We ran PET-OMat-S+D3(BJ) (machine-learned potential) on a neutral missing Si atom (v_Si) (site 2 of 3) in ordered Ge1.5Si1.5N4 [Pm, no. 6] (28-atom supercell, referenced to the pure elements) and found that its formation energy E_f is 11.23 eV.
When the (010) facet of Al4WTi [Amm2, no. 38] (film 3.8 angstroms in thickness) is calculated with GGA-PBEsol, the calculated bandgap is 0.00 eV.